{"formula": "phosphorus-doped oxide (PSG) with 1 P per 8 Si (Si₃₂P₄O₇₄ cell)", "case": "reaction P-O + NH3 → P-NH2 + H-O of one molecule with one P-O bond, attack on the P of one PO4 unit, at a 1.58 Å bond selected for a low-lying product, leaving O shared by 1 P and 1 Si at an angle of 147°", "xc": "rev-vdW-DF2 on r2SCAN+rVV10 geometries", "remark": "not checked against measurements; the glass is a bond-switching model; other bonds change too", "pre-reaction complex (PRC) formation energy from the free gas molecule and the empty glass host [eV]": -0.42}
{"formula": "Si₃₀C₁₀O₅₅H₃₀ model of organosilicate glass (SiCOH) with a methyl-to-silicon ratio of 1:3", "case": "reaction Si-O + H2 → Si-H + H-O of one molecule with one Si-O bond, breaking one 1.62 Å bond, chosen for its low saddle-point energy, between an attacked Si with 4 O ligands and a leaving O linking 2 Si at an angle of 122°", "xc": "PBE0-D3(BJ) on r2SCAN+rVV10 geometries", "remark": "not checked against measurements; the glass is a bond-switching model", "pre-reaction complex (PRC) formation energy from the free gas molecule and the empty glass host [eV]": -0.12}
{"formula": "amorphous Si₂₈B₆P₄O₇₅ (BPSG, 3 B : 2 P : 14 Si)", "case": "reaction B-O + NH3 → B-NH2 + H-O of one molecule with one B-O bond, at one 1.38 Å bond chosen for a low-energy saddle point, where the B under attack has 3 O neighbours and the leaving O has 1 B and 1 P, its other bond lying at 140° to this one", "xc": "r2SCAN on r2SCAN+rVV10 geometries", "remark": "not checked against measurements; the glass is a bond-switching model", "pre-reaction complex (PRC) formation energy from the free gas molecule and the empty glass host [eV]": -0.69}
{"formula": "a-SiCN:H (39 at.% H, Si₃₆N₂₂C₂₈H₅₄)", "case": "reaction Si-CH3 + HF → Si-F + CH4 of one molecule with one Si-CH3 bond, for one 1.87 Å Si–C bond selected for low transition-state energy, attacked Si coordinated by 2 N and 2 C, leaving C by 3 H and 1 Si, at 110°, 111° and 113° to the breaking bond", "xc": "rev-vdW-DF2 on r2SCAN+rVV10 geometries", "remark": "not checked against measurements; the glass is a bond-switching model", "pre-reaction complex (PRC) formation energy from the free gas molecule and the empty glass host [eV]": -0.69}